Simulation summary

bare bixbyite Y2O3(111), surface Y atom (bonded to 5 O, and to S of the adsorbate; 0.9 Å below the adsorbate-free surface's top heavy atom; one of 3 alike) beside reacted EtSH (split into C2H5S (on Y) and H (on O)), coverage 0.52 per nm² by PBEsol ΔSCF on r2SCAN+rVV10 geometries (remark: its lab check passed, but had no case like this; other products may be lower; less sure for a transition metal in a compound) => Y 3d5/2 CLS relative to the substrate component 0.13 eV